Task: estimate the HSE06 result for the lanthanum indium telluride LaInTe2 (space group R-3m).
Answer: computed min. direct gap 1.56 eV

Task: estimate the HSE06 result for the rubidium gold indium iodide Rb2AuInI6 (space group C2/m).
Answer: computed min. direct gap 1.91 eV

Task: estimate the HSE06 result for K3OBr (space group Pm-3m).
Answer: computed min. direct gap 2.20 eV

Task: estimate the HSE06 result for the potassium sodium aluminum hydride K2NaAlH5 (space group Amm2).
Answer: computed min. direct gap 0.90 eV

Q: What does HSE06 give for RbK3O2 (space group P42/mcm)?
A: The computed min. direct gap is 2.96 eV.

Task: estimate the HSE06 result for F10 H5 P3 (space group P1).
Answer: computed min. direct gap 8.77 eV

Task: estimate the HSE06 result for ruarsite (RuAsS).
Answer: computed min. direct gap 2.11 eV

Q: What does HSE06 give for the barium gold fluoride BaAuF (space group Pnma)?
A: The computed min. direct gap is 0.97 eV.